Computed values

## pyrochlore calcium pyroniobate
DFT-r2SCAN results
bulk modulus: 155 GPa

## InGeSe (R-3m)
r2SCAN+rVV10 results
bulk modulus: 35 GPa

## intermetallic Ti$_{6}$AlSn (P2$_{1}$/m, #11)
DFT-r2SCAN results
bulk modulus: 108 GPa

## Sc2C (P-3m1)
DFT-r2SCAN results
bulk modulus: 82 GPa

## intermetallic MoZnAl$_{2}$ (I4/mmm, #139)
DFT-r2SCAN results
bulk modulus: 154 GPa

## Sc3FeC4 (Immm)
DFT-r2SCAN results
bulk modulus: 171 GPa

## TlSe-type thallium indium diselenide
DFT-r2SCAN results
bulk modulus: 28 GPa

## cubic perovskite strontium titanium oxide
DFT-r2SCAN results
bulk modulus: 190 GPa
lab value: bulk modulus 176 GPa (tausonite, powder, isothermal, static compression)

## scandium zirconium oxide Sc$_{4}$ZrO (C2/m, #12)
DFT-r2SCAN results
bulk modulus: 82 GPa

## zirconium titanium oxide ZrTi$_{2}$O (Cmmm, #65)
DFT-r2SCAN results
bulk modulus: 152 GPa

## barium copper oxide Ba$_{2}$Cu$_{2}$O$_{3}$ (C2/m, #12)
DFT-r2SCAN results
bulk modulus: 52 GPa

## platinum hafnium silicide Pt$_{2}$HfSi (Cmcm, #63)
DFT-r2SCAN results
bulk modulus: 223 GPa

## cesium yttrium fluoride CsY$_{2}$F$_{7}$ (Cmmm, #65)
DFT-r2SCAN results
bulk modulus: 65 GPa

## lanthanum bismuth oxide La$_{3}$BiO$_{6}$ (P2$_{1}$/m, #11)
DFT-r2SCAN results
bulk modulus: 91 GPa

## Sb$_{10}$Se$_{3}$ (R$\bar{3}$m, #166)
r2SCAN+rVV10 results
bulk modulus: 38 GPa

## Cd$_{3}$STe$_{2}$ (P3m1, #156)
DFT-r2SCAN results
bulk modulus: 45 GPa